Computed values

monoclinic Co8Pt3 (space group C2/m), (113)-oriented surface, terminated by Co8Pt3 over Co8Pt3
functional: r²SCAN
surface relaxation Δz of the outer Pt atoms (relative to the slab center, outward positive): 0.06 angstrom
surface relaxation Δz of the outer Co atoms (relative to the slab center, outward positive): -0.09 angstrom

rhombohedral Bi10Se3 (space group R-3m), (01-12)-oriented surface, terminated by Se over Bi, Bi, Bi and Bi
functional: r2SCAN+rVV10
surface relaxation Δz of the outer Se atoms (relative to the slab center, outward positive): -0.43 angstrom

monoclinic AsSeTe (space group C2/m), (20-1)-oriented surface, terminated by Se over Te
functional: r2SCAN+rVV10
surface relaxation Δz of the outer Se atoms (relative to the slab center, outward positive): 0.02 angstrom

orthorhombic Co2InY2 (space group Cmmm), (001)-oriented surface, terminated by half a plane of Y over Co2In
functional: r²SCAN
surface relaxation Δz of the outer Y atoms (relative to the slab center, outward positive): -0.29 angstrom

hexagonal GaSn3Zr5 (space group P6_3/mcm), (10-11)-oriented surface, terminated by half a plane of Zr2Ga over Sn
functional: r²SCAN
surface relaxation Δz of the outer Ga atoms (relative to the slab center, outward positive): -0.07 angstrom

Co3CdN (space group Pm-3m), (111) surface, ending in half a plane of N over Co3Cd
functional: r²SCAN
surface relaxation Δz of the outer N atoms (relative to the slab center, outward positive): -0.21 angstrom

Sc2MgZr (space group P4/mmm), (100) surface, ending in half a plane of MgZr over 2 Sc
functional: r²SCAN
surface relaxation Δz of the outer Mg atoms (relative to the slab center, outward positive): -0.04 angstrom
surface relaxation Δz of the outer Zr atoms (relative to the slab center, outward positive): -0.22 angstrom

sinhalite (AlBMgO4), (100)-oriented surface, terminated by Mg over 2 O
functional: r²SCAN
surface relaxation Δz of the outer Mg atoms (relative to the slab center, outward positive): -0.46 angstrom